With r²SCAN on HSE06 geometries, we obtain for Sn on Hf's site in monoclinic HfO2 in P21/c (charge +1, spin 1/2, about C1 symmetry, nucleus: Hf with 7 O at 2.04 to 2.24 Å, 2.24 Å from the atom with the most spin) (remark: the isotropic part lacks core polarization) a Hf-177 isotropic HFCC of -13.0 MHz and a ¹⁷⁷Hf dipolar HFC A_dip (A∥ = A_iso + 2A_dip) of -0.56 MHz.